First-principles data

According to HSE06 ΔSCF on r²SCAN+rVV10 geometries, a Cl atom (in Cl4Si2; bonded to Si; Cl-Si 2.11 Å; one of 3 alike) of the adsorbed product of the step N-H* + N-Si(SiCl3)Cl2* → (N)2Si(SiCl3)Cl* + HCl (earlier: Si2Cl6 binds at N-H and loses Cl as HCl; SiCl3 = trichlorosilyl) on β-Si$_{3}$N$_{4}$(0001) surface with 6.0 NH$_{2}$ and 6.0 NH groups per nm² (θ = 0.67 nm⁻²) (remark: its lab check passed, but had no case like this; the product may have lower forms) has an E$_{B}$(Cl 2p3/2) (adsorbate-free surface E$_{vac}$ = 0, calibrated to one experimental line) of 203.17 eV.

At the HSE06 on r²SCAN geometries level, an O atom (of a hydroxyl; neighbours In at 2.12 Å (which has 4 O), In at 2.41 Å (6 O), In at 2.58 Å (5 O); H at 1.006 Å; 1.01 Å from the defect) at an O vacancy holding two H (charge +2; as one H on metal and a hydroxyl; the missing O was bonded to 2 Ga and 1 Zn; nearest metals Ga at 1.9 Å, Ga at 1.9 Å, Zn at 2.6 Å, In at 3.6 Å and Ga at 3.8 Å) in amorphous InGaZnO4 of low density (5.24 g/cm³) (remark: such values missed their lab check; a learned potential made the glass) shows a ¹⁷O quadrupole coupling constant (C_Q) of -3.85 MHz and an asymmetry parameter of the nuclear quadrupole interaction of 0.68.

According to r²SCAN+rVV10//rev-vdW-DF2, the reaction Ru(tmm)* → Ru(CH2C(CH)CH2)* + H* on Ru/Si-terminated CsCl-type RuSi(110) (tmm: trimethylenemethane) (remark: the same calculation in rev-vdW-DF2 missed its lab check) has a forward activation barrier from the adsorbed reactant of 1.11 eV.

According to DFT-PBEsol, interstitial-C-containing asymmetric Σ27 GB in bcc Mo, planes (1 $\bar{4}$ 1)/($\bar{1}$1 $\bar{4}$ 5), misorientation angle 35.4° (site 3 of 67, sorted from most to least stable with an ML potential, 0.79 solute atoms nm⁻²) (remark: not checked against measurements) has a segregation energy E$_{seg}$, referenced to the lowest-energy site in bulk Mo (negative means segregation is favorable) of -2.41 eV.

According to DFT-PBEsol, ZB AlN containing 8.33% zinc and 8.33% hafnium (cation basis) (fully relaxed Al$_{40}$Zn$_{4}$Hf$_{4}$N$_{48}$ supercell, one special quasi-random structure) (remark: not checked against measurements) has an energy relative to the wurtzite phase of 34.4 meV per formula unit.

According to r²SCAN+rVV10, antipolar orthorhombic (Pbca) HfO2 with La on 3.12% of the cation sites, Gd on 3.12% of the cation sites and compensating vacancies on 1.56% of the O sites (stress-free, one quasi-random Hf30LaGdO63 cell) has an effective CN of O of 3.4 and an average bond length of O of 2.136 Å.

According to ωB97X-D3(BJ), the transition state of the gas-phase reaction Mo(MeCp)(CO)2(NO) + Si(NH2)4 → Mo(NH2)(CO)2(NO) + Si(NH2)3(cyclo[C(CH3)CHCHCHCH]) (singlet path, step 2 of 2; second reactant: a molecular model of an amino group; surface modeled: silicon nitride) (remark: another of the model's groups binds in the highest saddle, which may lie too low) has a Si-C bond distance (bond that forms during the reaction) of 1.90 Å and a Mayer bond order for the silicon–carbon bond established in the course of the reaction of 0.88.

According to DFT-r2SCAN, the Σ51 (551)[1-10] symmetric tilt grain boundary in fluorite CoSi2 (remark: may include another fault beside the boundary; a lower structure may exist; may depend on the cell's size) has a minimum Co-Co distance of 2.89 Å, a shortest Co-Si contact of 2.21 Å and a minimum Si-Si distance of 2.33 Å.

At the RPBE on rescaled r²SCAN geometries (VASP) level, Ir_Al at the (111) CTB in aluminum (Fm$\bar{3}$m) (relative to the bulk site) (remark: not checked against measurements) shows a relative energy of the site with local hexagonal stacking at a distance of 0.0 Å from the middle of the fault of 0.008 eV, an E$_{seg}$ (cubic stacking, 2.3 Å from the fault midplane) of 0.172 eV and an E$_{seg}$ (cubic stacking, 4.6 Å from the fault midplane) of -0.027 eV.

According to transition-state theory on r²SCAN+rVV10, the reaction Ru(EtCp)(dmpd) → Ru(EtCp)* + dmpd* (Ru(EtCp)(dmpd) = (2,4-dimethylpentadienyl)(ethylcyclopentadienyl)ruthenium) at a full inhibitor layer of 3-hexyne (bound by hexyne → C6H9* + ½ H2; 2.8 per nm²) on pristine (100) surface of TiN (surface cell area 1.78 nm², p = 10 Pa) (remark: not checked against measurements; from a constrained structure, not a true saddle; with estimated vibrations) has a log10 of the first-order pre-exponential factor for reaction of the adsorbed species in s⁻¹ at 250 °C of 13.6 and a decadic logarithm of the rate coefficient in s⁻¹ for reaction out of the adsorbed state at 250 °C of -36.6.

According to scalar-relativistic CCSD(T), an isolated pair of neutral Zn and Tl atoms (lowest electronic state found, relative to the separate atoms) (remark: not checked against measurements; lacks spin-orbit coupling, which matters here) has an interatomic potential at 1.8 Å of 6.353 eV, an interatomic potential at 2 Å of 2.627 eV, an interatomic potential at 2.2 Å of 0.967 eV, an interatomic potential at 2.4 Å of 0.233 eV and an interatomic potential at 2.6 Å of -0.072 eV.

According to r²SCAN-D4//ωB97X-D3(BJ), the gas-phase dissociative ionization e⁻ + TaCl(OEt) → TaCl + OEt⁺ (rearranged) + 2 e⁻ (remark: not checked against measurements; a ground state's spin is unsure) has a reaction threshold energy from thermochemistry at 0 K of 12.00 eV.

According to DFT-r2SCAN, an N atom (bonded to 5 Ta at 2.07 to 2.34 Å; 2.3 Å from the defect's centre; 4.0 Å into the electrode from the electrode's outer plane) at interstitial O (3.3 Å into the electrode from the electrode's outer plane) in a stack of TaN(001)/a-Al$_{2}$O$_{3}$/TaN(001) stack with 4.8 extra O atoms per nm² (remark: one small model of the interface; the stack has a lower, rebuilt form; includes a wider rearrangement of the stack) has a N Bader charge (ground state) of -1.72 e.

At the DFT-HSE06 level, V$_{Zr}$ in ordered Hf$_{0.5}$Zr$_{0.5}$O$_{2}$ (Pc) (net magnetization 0 μB (q = 0), 1 μB (q = -1)) (remark: the same atoms are lower as another defect) shows a configuration-coordinate difference ΔQ between the q = 0 and q = -1 equilibrium geometries of 6.41 amu^½ Å and a largest shift in atomic position between the relaxed 0 and -1 charge states of 1.07 Å.

At the r²SCAN on HSE06 geometries level, N on O's site next to N on O's site in β-Ga2O3 (C2/m) (charge +1, spin 1/2, on the O site with 3 Ga at a mean 1.87 Å and the O site with 3 Ga at a mean 1.87 Å, about C2h symmetry, nucleus: Ga with 3 O at 1.82 to 1.87 Å and 1 N at 1.97 Å, 1.97 Å from the atom with the most spin, mean of 4 alike) (remark: this charge is never the stable one; the isotropic part lacks core polarization; in a test radical the isotropic part was over 25% off the all-electron value) shows an isotropic hyperfine parameter a(⁶⁹Ga) of -15.7 MHz and a dipolar hyperfine coupling T(⁶⁹Ga) (A∥ = A$_{iso}$ + 2T) of 5.70 MHz.

According to harmonic transition-state theory on r²SCAN+rVV10//rev-vdW-DF2, the reaction CH2CHCHC* → CHCHCHC* + H* on Al-terminated RuAl(100) (remark: the same calculation in rev-vdW-DF2 missed its lab check on barriers) has a 200 °C forward rate constant, log10(k/s⁻¹) of 2.6, a 300 °C forward rate constant, log10(k/s⁻¹) of 4.5, a 400 °C forward rate constant, log10(k/s⁻¹) of 5.9 and a log10 of the reverse reaction rate per site in s⁻¹ at unit coverages and 300 °C of 8.6.

At the ωB97M(2)//PBE0-D3(BJ) level, the gas-phase reaction Mg(OtBu)2 → Mg(OtBu) + OtBu (remark: not checked against measurements) shows a ΔH$_{diss}$(298 K) of the bond of 387.3 kJ mol⁻¹.

At the optB88-vdW on rev-vdW-DF2 geometries level, an ordered monolayer of the thiol C11H25NS (R-SH → RS* + ½ H2, R = 11-aminoundecyl) on clean Cu(111) single-crystal surface (Γ = 4.55 molecules nm⁻², 1/cell) (remark: not checked against measurements; noisy by about 0.05 eV) shows a substrate workfunction (WF) before SAM deposition of 5.06 eV.

At the r²SCAN+rVV10 level, Sn on As's site in zinc-blende InAs (F-43m) (remark: the spin is unsure) shows a number of singly occupied orbitals in the 0 charge state of 1 and a number of singly occupied orbitals in the -1 charge state of 0.0.

At the r²SCAN+rVV10 level, a zero-bias MIM junction of FE ZrO$_{2}$(001) (Pca2_1) with Rh(111) on both sides (8 cation planes thick, fcc Rh strained to fit the film, abrupt single-domain model, polarization counted from cubic fluorite, planes counted from the interface that the polarization points away from) (remark: not checked against measurements) shows a layer-projected DOS at the Fermi energy, cation layer 7 of 0.0058 per eV per cation and a layer-projected DOS at the Fermi energy, cation layer 8 of 0.072 per eV per cation.

At the r²SCAN ΔSCF on r²SCAN+rVV10 geometries level, a surface O atom (bonded to H and Si, and to Hf of the adsorbate; level with the adsorbate-free surface's top heavy atom) beside the adsorbed product of the step O-H* + Hf(NEt2)4 → O-Hf(NEt2)3* + HNEt2 on hydroxylated α-cristobalite SiO$_{2}$(101) (single silanols, 4.9 OH/nm²) (θ = 0.61 nm⁻²) (remark: its lab check passed, but had no case like this; the product may have lower forms) shows an E$_{B}$(O 1s) (adsorbate-free surface E$_{vac}$ = 0, calibrated to one experimental line) of 538.74 eV, an O 1s relative binding energy (substrate line set to zero) of 0.77 eV, an initial-state term of ΔE$_{B}$(O 1s) relative to the substrate line of 0.78 eV and an O 1s final-state shift vs. the substrate line of -0.01 eV.

According to r²SCAN-D4//ωB97X-D3(BJ), the gas-phase dissociation NbCl5 → NbCl4 + Cl (remark: not checked against measurements) has a bond dissociation energy D_0 of 3.12 eV.

At the ωB97X-D3(BJ) level, gaseous YCl2Br⁻ (doublet, anion of: bromodichloroyttrium) shows a harmonic wave number ν̃ of vibration 1 of 6 in order of increasing energy of 50 cm^-1, a harmonic wave number ν̃ of vibration 2 of 6 in order of increasing energy of 60 cm^-1, a harmonic wave number ν̃ of vibration 3 of 6 in order of increasing energy of 68 cm^-1, a harmonic wave number ν̃ of vibration 4 of 6 in order of increasing energy of 223 cm^-1, a harmonic wave number ν̃ of vibration 5 of 6 in order of increasing energy of 311 cm^-1 and a harmonic wave number ν̃ of vibration 6 of 6 in order of increasing energy of 328 cm^-1.

At the DFT (LDA) level, Al-substituted polar orthorhombic HfO$_{2}$ with Al on 6.25% of cation sites and 1.56% of the O sites vacant to compensate it ((001) film with ε$_{xx}$ = ε$_{yy}$ = -1% in the film plane, one Hf$_{30}$Al$_{2}$O$_{63}$ SQS supercell, homogeneous reversal via space group Pbcm, O atoms traversing the cation planes) (remark: the same calculation in r2SCAN+rVV10 missed its lab check; real films switch at far lower fields) shows an intrinsic coercive field from the maximum slope of the switching path, forward of 19.6 MV/cm and a theoretical intrinsic coercivity from the steepest slope of the polarization-reversal path, backward of 16.3 MV/cm.